Simulation summary

Calculations on copper [Im-3m] with MACE-MPA-0 (machine-learned potential) yield a relative energy vs. the I4/mmm polymorph of 0.75 meV atom⁻¹.
With WC, we obtain for NaAgO (sodium silver oxide) [I4/mmm] (started as I-4m2) a relative energy vs. the I4/mmm polymorph of 0.00 meV atom⁻¹.
With SevenNet-0 (machine-learned potential), we obtain for Nb2O5 [Pbam] a relative energy vs. the I4/mmm polymorph of -57.04 meV atom⁻¹.
Calculations on tantala [Cmmm] with MACE-MPA-0+D3(BJ) (machine-learned potential) yield a relative energy vs. the I4/mmm polymorph of -172.9 meV atom⁻¹.
With LAK, we obtain for silicon dioxide [I4_1/amd] (remark: doubtful: it includes the strain energy of another functional's geometry) a relative energy vs. the I4/mmm polymorph of 255.1 meV atom⁻¹.